Simulation summary

Within PBE0-D3(BJ)//ωB97X-D3(BJ), gaseous TiCl3(NHMe) (name: trichloro(methylamido)titanium) (remark: not checked against measurements) is found to have a vertical ionization energy of 9.67 eV, a vertical electron affinity of 1.60 eV, an adiabatic electron affinity of 2.13 eV and an anion vertical detachment energy of 2.53 eV.
Within TASK, an O vacancy near the interface of amorphous SiO2 on amorphous InGaZnO4 (0.7 Å into the amorphous InGaZnO4 from interface 2, at a site bonded to 1 In + 1 Si + 1 Zn) (remark: one site in one model; shallow levels aren't counted; a lower structure may be missing) is found to have a stable charge across the gap of amorphous InGaZnO4 of 2 e.